First-principles data

crystal; symmetry; method; formation enthalpy [eV/atom]
BaZn₂S₃; No. 136; DFT-r2SCAN; -1.40
MgAu₂S₂; No. 92; r²SCAN+rVV10; -0.67
Bi₂Ge₂S₅; No. 11; r²SCAN+rVV10; -0.32
MgHfAl; No. 123; DFT-r2SCAN; -0.11
InTa3N6; Pbcm; DFT-r2SCAN; -0.75
TaSiN₃; No. 29; DFT-r2SCAN; -1.08
ZrB₈; No. 8; DFT-r2SCAN; -0.26
Pb₂S; No. 129; r²SCAN+rVV10; -0.42
Rb₃S₂F; No. 123; r²SCAN+rVV10; -1.66
Ti₃W; No. 11; DFT-r2SCAN; 0.04
CuPtSe₂; No. 11; r²SCAN+rVV10; -0.31
Fe₃CoB₃; No. 63; DFT-r2SCAN; -0.23
ThFe₂GeC; No. 99; DFT-r2SCAN; -0.13
NbRuIn₂Sn₃; No. 42; DFT-r2SCAN; -0.10
CaAg₄O₃; No. 2; DFT-r2SCAN; -0.89
W₅Si₂; No. 139; DFT-r2SCAN; -0.13